Calculated properties

Task: estimate the PBEsol ΔSCF on r2SCAN geometries result for a beryllium–tellurium defect pair (Be_Ga–Te_As) in CuAu-I ordered In0.5Ga0.5As [P-4m2] (In and Ga in alternate (001) planes (the real alloy is mostly random), charge 0, atom: Be with 3 As at 2.27 to 2.29 Å and 1 Te at 2.56 Å, part of the defect) (remark: such values missed their lab check, which had only other elements; one k-point can split like atoms by about 0.3 eV).
Answer: Be 1s XPS chemical shift vs. Be on the Ga site (q = -1) 0.40 eV